non-crystalline In-Zn oxide of metal composition In:Zn = 1:2, Zn atom (bonded to 4 O; 2.93 Å from the defect) at interstitial H (charge +1; as a hydroxyl; nearest metals Zn at 2.4 Å, Zn at 2.4 Å, Zn at 2.5 Å, Zn at 2.6 Å and In at 2.8 Å)
functional: LAK on r2SCAN geometries
remark: such values missed their lab check; a learned potential made the glass
⁶⁷Zn quadrupole coupling C_Q (eQV_zz/h): -23.8 MHz

non-crystalline In-Zn oxide of metal composition In:Zn = 1:5, Zn atom (bonded to 4 O; 3.79 Å from the defect) at an O vacancy holding one H (charge -1; as H on metal; the missing O was bonded to 4 Zn; nearest metals Zn at 1.7 Å, Zn at 1.8 Å, Zn at 1.9 Å, Zn at 2.1 Å and Zn at 3.2 Å)
functional: HSE06 on r2SCAN geometries
remark: such values missed their lab check; a learned potential made the glass; it may ionize in a larger cell; metals trap two of the electrons, and in HSE06 such forms are almost never as stable as charge +1
⁶⁷Zn quadrupole coupling C_Q (eQV_zz/h): -24.1 MHz

non-crystalline Ga-Zn oxide of metal composition Ga:Zn = 1:5, Zn atom (bonded to 5 O; to 4 O without the defect; 3.57 Å from the defect) at interstitial H (charge -1; as a hydroxyl; nearest metals Zn at 2.4 Å, Zn at 2.6 Å, Zn at 2.7 Å, Zn at 2.7 Å and Zn at 2.7 Å)
functional: HSE06 on r2SCAN geometries
remark: such values missed their lab check; a learned potential made the glass; metals trap two of the electrons, and in HSE06 such forms are almost never as stable as charge +1; includes a lasting rearrangement of the glass
⁶⁷Zn quadrupole coupling C_Q (eQV_zz/h): 23.5 MHz

non-crystalline Ga-Zn oxide of metal composition Ga:Zn = 1:2, Zn atom (bonded to 4 O at 1.87 to 2.16 Å), defect-free, quenched sample 4
functional: r2SCAN with semicore states
remark: such values missed their lab check; a learned potential made the glass
⁶⁷Zn quadrupole coupling C_Q (eQV_zz/h): 28.7 MHz